Formula & Case & Theory & Remark & Result \\
\hline
gaseous RhH3 & name: rhodium trihydride & ωB97M-V//ωB97X-D3(BJ) & - & Rh 4d share of the orbital emptied by vertical ionization 100 %; root-mean-square radius of the orbital emptied by vertical ionization 1.0 Å \\
gaseous Rh(hfac) & name: (hexafluoroacetylacetonato)rhodium & ωB97M-V//ωB97X-D3(BJ) & a ground state's spin is unsure & Rh 4d share of the orbital emptied by vertical ionization 62 %; O 2p share of the orbital emptied by vertical ionization 29 %; root-mean-square radius of the orbital emptied by vertical ionization 1.7 Å \\
gaseous Rh(OH) & name: hydroxorhodium & ωB97M-V//ωB97X-D3(BJ) & - & Rh 4d share of the orbital emptied by vertical ionization 100 %; root-mean-square radius of the orbital emptied by vertical ionization 1.0 Å \\
gaseous Rh(CO)2(NO) & name: dicarbonyl(nitrosyl)rhodium & ωB97M-V//ωB97X-D3(BJ) & - & Rh 4d share of the orbital emptied by vertical ionization 81 %; Rh 5s share of the orbital emptied by vertical ionization 14 %; root-mean-square radius of the orbital emptied by vertical ionization 1.2 Å \\
gaseous Rh(C2H4) & name: (ethylene)rhodium & ωB97M-V//ωB97X-D3(BJ) & - & Rh 4d share of the orbital emptied by vertical ionization 98 %; root-mean-square radius of the orbital emptied by vertical ionization 1.0 Å \\
gaseous RhCl2(OH) & name: dichloro(hydroxo)rhodium & ωB97M-V//ωB97X-D3(BJ) & a ground state's spin is unsure & Rh 4d share of the orbital emptied by vertical ionization 56 %; Cl 3p share of the orbital emptied by vertical ionization 35 %; O 2p share of the orbital emptied by vertical ionization 9 %; root-mean-square radius of the orbital emptied by vertical ionization 1.7 Å \\